First-principles data

We ran RPBE on r2SCAN geometries on Mg substituting for W in amorphous WN (mean over sites) (remark: not checked against measurements; a learned potential made the glass) and found that its E_sub with μ_Mg and μ_W set to the bulk elements is -0.78 eV.
When the product complex of the gas-phase ligand exchange SiCl4 + Al(CH3)3 → SiCl3CH3 + Al(CH3)2Cl (singlet) is calculated with ωB97X-D3(BJ), the d(Al–Cl) for the bond formed by the reaction is 2.14 Å and the MBO(Al–Cl) for the bond formed during the reaction is 1.04.
We ran ωB97M-V//ωB97X-D3(BJ) on gaseous HfF(NH3)⁻ (anion of: amminefluorohafnium) (remark: a ground state's spin is unsure; more diffuse functions might bind the anion more) and found that its 2S+1 (ground state) is 3.
We ran LC-ωPBE-D3(BJ)/SMD//B3LYP-D4 with no outer waters and a literature proton hydration energy on the ionization equilibrium [Sn(OH)3(H2O)3]⁺ ⇌ H⁺ + [Sn(OH)4(H2O)2] in aqueous media (remark: the same calculation in ωB97M-V/SMD missed its lab check; the method's mean absolute error on like measurements is 4.1 log units) and found that its acid dissociation constant (pKa) at 25 °C is 1.5.
We ran DFT-r2SCAN on Si-doped monoclinic ZrO2 (P21/c) with 6.25% of cation sites substituted (clamped to the polar phase's (111) plane at +3% biaxial strain, in its own lowest orientation, one quasi-random Zr30Si2O64 cell) (remark: not checked against measurements) and found that its direction-averaged clamped-strain static permittivity is 21.1, its static relative permittivity perpendicular to the film plane, strain held fixed, long axis inclined about 55° and twofold axis about 55° to the normal, the normal within the obtuse monoclinic angle is 20.8, its tr(ε∞)/3 is 4.85, its minimum principal static dielectric constant (clamped, constant strain) is 17.0, its intermediate principal clamped static permittivity ε^S is 22.0 and its largest principal low-frequency dielectric constant, clamped (fixed strain) is 24.4.
We ran PBE0-D3(BJ)//ωB97X-D3(BJ) on the dissociation of an isolated FeI(CO)3 molecule into Fe(CO)3 and I⁻ upon capture of a free electron (remark: not checked against measurements; a ground state's spin is unsure) and found that its minimum energy thermochemically required for the reaction at 0 K is -0.47 eV.
We ran ωB97M-V//r2SCAN+rVV10 with a CCSD(T) cluster correction on the reaction O-AlMe2* + H2O → O-AlMe(OH)* + CH4 (co-reactant's ligand exchange; following O-H* + AlMe3 → O-AlMe2* + CH4; the grafted Al is bonded to one O and one OH of the surface) on OH-terminated α-cristobalite SiO2(101), 4.9 single SiOH/nm² (1.63 nm² cell) (remark: r2SCAN+rVV10 missed its lab check on barriers) and found that its Ea (relative to the adsorbed state) is 1.02 eV, its ΔETS with reactants at infinite separation as reference is 0.13 eV and its barrier for the back reaction of the adsorbed products is 1.25 eV.
We ran rev-vdW-DF2 on the band of the antisymmetric Ga-O stretch of OH bonded to two Ga (mixed with the skeletal bend at OH bonded to two Ga; Ga-O stretch of OH bonded to Ga; 8 modes per cell) on hydroxyl-terminated beta-Ga2O3(010) with 5.8 terminal and 5.8 bridged OH per nm² (1.4 nm² cell) and found that its bond length averaged over the stretching bonds is 1.904 Å.
When gaseous BCl3(NHMe2) (name: trichloro(dimethylamine)boron) is calculated with ωB97M-V//ωB97X-D3(BJ) (remark: not checked against measurements; the ion is at best metastable; a dipole-bound anion wouldn't show in this basis), the adiabatic electron affinity (anion is a weakly bound complex of fragments) is -0.62 eV.
We ran DFT (LDA) on t-HfO2:Y (P42/nmc) with 6.25% Y on the cation sublattice and 1.56% charge-compensating V_O on the O sublattice (stress-free, one quasi-random Hf30Y2O63 cell) and found that its short lattice constant of the pseudocubic cell is 5.019 Å, its intermediate pseudo-cubic cell parameter is 5.029 Å and its max(apc, bpc, cpc) is 5.082 Å.
We ran rev-vdW-DF2 on BH2N(CH3)2/Mo(110) and found that its shortest B–Mo bond length between adsorbate and surface is 2.32 Å, its shortest H–Mo bond length between adsorbate and surface is 1.93 Å, its shortest N–Mo bond length between adsorbate and surface is 2.28 Å, its r(B–H) within the adsorbate is 1.29 Å, its r(B–N) within the adsorbate is 1.51 Å and its longest N–C bond in the adsorbed species is 1.48 Å.
We ran DFT-r2SCAN on an In atom (bonded to 5 O at 2.02 to 2.35 Å) in a-InGaO (In:Ga = 3:1) (defect-free, quenched sample 1) (remark: such values missed their lab check, which had only other elements; a learned potential made the glass) and found that its ¹¹⁵In quadrupolar coupling constant C_Q is -202 MHz and its ηQ is 0.76.
We ran ωB97M(2)//PBE0-D3(BJ) on the gas-phase reaction GaF2 → GaF + F (remark: not checked against measurements) and found that its bond dissociation enthalpy at 298 K is 280.2 kJ mol⁻¹.
We ran CCSD(T)//ωB97X-D3(BJ) on the gas-phase dissociation SiMe2(OSiH3) → SiMe(OSiH3) + CH3 (remark: not checked against measurements) and found that its bond dissociation energy at 0 K is 2.27 eV.
When t-HfO2:Ga (P42/nmc) with 18.8% Ga on the cation sublattice and 4.69% charge-compensating V_O on the O sublattice (stress-free, one quasi-random Hf26Ga6O61 cell) is calculated with DFT (LDA) (remark: the same calculation in r2SCAN+rVV10 missed its lab check; the tetragonal cell is distorted, and is tetragonal only on average), the energy referenced to the polar Pca21 structure is -51.3 meV per formula unit.
When the gas-phase dissociation Nb(NtBu)H → NbH + NtBu is calculated with ωB97M-V//ωB97X-D3(BJ) (remark: not checked against measurements; unsure, as CCSD(T) disagrees), the bond dissociation energy at 0 K is 5.27 eV.
When an O atom (bonded to 3 In and 1 Zn at 2.07 to 2.27 Å) in InGaZnO4 (amorphous) (defect-free, quenched sample 8) is calculated with LAK on r2SCAN geometries (remark: such values missed their lab check; a learned potential made the glass), the nuclear quadrupole coupling constant C_Q of ¹⁷O is 3.85 MHz.
We ran PBEsol ΔSCF on r2SCAN+rVV10 geometries on a Si atom (bonded to 3 O of the surface) of reacted SiF2 (split into Si (on O) and 2 × F (on Al)) on clean α-Al2O3(0001) (coverage 0.73 per nm²) (remark: its lab check passed, but had no case like this; other products may be lower) and found that its Si 2p3/2 binding energy (referenced to the vacuum level of the adsorbate-free surface, calibrated to one measured line) is 106.49 eV.
When NaCl-type MgO with 4 Be substituted for Mg per 16 formula units (one quasi-random cell, (111) film at 0% biaxial strain, space group P1) is calculated with DD-PBE0 on r2SCAN+rVV10 geometries (remark: not checked against measurements; for one orientation of the dopants), the calculated bandgap energy is 7.90 eV.
When BMe3 adsorbed on bare cubic TaN(100), distorted (coverage 0.65 per nm², intact) is calculated with r2SCAN+rVV10 (remark: the thin slab distorts; the surface is metastable, as it has a lower form), the adsorbate charge state from Bader charge analysis (net charge, electron gain negative) is -0.03 e and the ΔWF on adsorption is 0.06 eV.
We ran RPBE+D4 on As substituting for Si at the coincidence interface of C54 TiSi2(001) with two sheets of graphene (one solute atom per 0.59 nm², matched at 1:4 surface cells, rotated by 0.1°, graphene strained by -2.8% and -3.4%, with a the shortest axis and c the longest) (remark: not checked against measurements; an idealized interface, with no sites tried inside the graphene) and found that its solute binding energy at the most stable site relative to a substitutional site in bulk TiSi2, negative if bound is -0.81 eV.
When an In atom (bonded to 6 O; 3.46 Å from the defect) at an O vacancy holding one H (charge +1; as H on metal; the missing O was bonded to 3 In; nearest metals In at 1.8 Å, In at 2.1 Å, In at 3.5 Å, In at 3.6 Å and In at 3.6 Å) in a-InZnO (In:Zn = 2:1) is calculated with DFT-r2SCAN (remark: not checked against measurements; a learned potential made the glass; includes a lasting rearrangement of the glass; without the cell's charged background, about 0.2 eV higher per unit of positive charge; with the core hole its sign may differ), the initial-state chemical shift of the In 1s binding energy from its mean in the defect-free film is -0.15 eV and the In 1s binding energy shift in the initial-state approximation, relative to the same atom without the defect is 0.15 eV.
When interstitial Cu in a-Si:H with 10 at.% H (charge -1, Fermi level at mid-gap, mean over cells' lowest sites) is calculated with PBEsol on r2SCAN geometries (remark: not checked against measurements; a learned potential made the glass; the glass settled further in some cells), the E_sol (ref. bulk Cu) is 0.28 eV and the solution energy referenced to the isolated Cu atom is -3.79 eV.
We ran r2SCAN+SOC on B19 MoIr [#51] (remark: not checked against measurements) and found that its ħ²ω_p² (Drude, E ∥ a) is 39.9 eV², its square of the intraband plasma energy along the b axis is 47.6 eV² and its (ħω_p,c)² is 37.9 eV².
When interstitial H in monoclinic ZrO2 [P21/c] (net spin 1 μB at charge 0 and 0 μB at charge -1, in a metastable form at charge -1) is calculated with DD-r2SCAN + one-dimensional multiphonon theory with HSE06 coupling (remark: one charge is never the lowest (negative U); a lower electronic state was found; near or past the s-wave limit, so it only shows fast capture; such values missed their lab check badly, and real capture can be far faster), the electron capture cross-section σn at room temperature via direct multiphonon emission, defect charge q = 0 before capture is 4.4e-14 cm².
When the reaction Hthd → thd* + H* (by O-H scission, with the H going to the surface's N; Hthd = 2,2,6,6-tetramethyl-3,5-heptanedione (enol)) on bare (100) face of TiN (1.78 nm² cell) is calculated with RPBE//r2SCAN+rVV10 (remark: not checked against measurements), the adsorbed-product state energy with respect to the isolated reactants is -0.04 eV.
We ran RPBE//rev-vdW-DF2 on NH3 adsorbed on the Rh(111) surface with 1.3 preadsorbed acetylacetonate ligands per nm² (1.57 nm² cell, acac: acetylacetonate) (remark: the same calculation in rev-vdW-DF2 missed its lab check on clean surfaces) and found that its adsorption energy (negative values indicate binding) is -0.67 eV.
We ran LAK on r2SCAN geometries on an In atom (bonded to 5 O; to 6 O without the defect; 2.53 Å from the defect) at an O vacancy (charge +2; the missing O was bonded to 4 In; nearest metals In at 1.7 Å, In at 2.1 Å, In at 2.3 Å, In at 2.5 Å and Zn at 3.2 Å) in amorphous In-Ga-Zn oxide (In:Ga:Zn = 5:1:6) (remark: such values missed their lab check, which had only other elements; a learned potential made the glass; includes a lasting rearrangement of the glass) and found that its ¹¹⁵In quadrupolar coupling constant C_Q is -95 MHz.
When Ge on Si's site in β-Si3N4 [P63/m] (charge -1, spin 1/2, about Cs symmetry, nucleus: N with 3 Si at 1.74 Å, 3.0 Å from the atom with the most spin) is calculated with DFT-HSE06 (remark: this charge is never the stable one), the p-orbital spin population in the atom's PAW sphere is 0.008 electrons.
We ran transition-state theory on ωB97M(2)//PBE0-D3(BJ) on the gas-phase reaction Sn(OEt)4 → Sn(OH)(OEt)3 + C2H4 (remark: not checked against measurements) and found that its log10 of the high-pressure-limit rate constant in s⁻¹ at 200 °C is -14.0, its log10 of the high-pressure-limit rate constant in s⁻¹ at 300 °C is -9.0 and its log10 of the high-pressure-limit rate constant in s⁻¹ at 400 °C is -5.5.
We ran HSE06 on r2SCAN geometries on an In atom (bonded to 6 O; 3.70 Å from the defect) at interstitial H (charge -1; as H on metal; nearest metals Zn at 1.7 Å, Zn at 1.8 Å, Ga at 2.2 Å, Zn at 2.9 Å and Zn at 3.1 Å) in amorphous InGaZnO_x (In/Ga/Zn molar ratio 1/1/2) (remark: such values missed their lab check, which had only other elements; a learned potential made the glass; usually not the lowest form at this charge; includes a lasting rearrangement of the glass) and found that its ¹¹⁵In quadrupolar coupling constant C_Q is 373 MHz.
We ran DFT-HSE06 on B on Ga's site next to B on Ga's site in wurtzite GaN [P63mc] (charge +1, spin 1/2, about C1 symmetry, nucleus: N with 1 B at 1.64 Å and 3 Ga at 1.99 to 2.01 Å, 2.49 Å from the atom with the most spin) and found that its ¹⁴N A-tensor eigenvalue of smallest magnitude is 12.7 MHz, its principal component of A(¹⁴N) with the second-largest magnitude is 12.8 MHz, its largest-magnitude principal component of the nitrogen-14 hyperfine interaction is 25.3 MHz and its core spin-polarisation contribution to the ¹⁴N Fermi contact term is -3.96 MHz.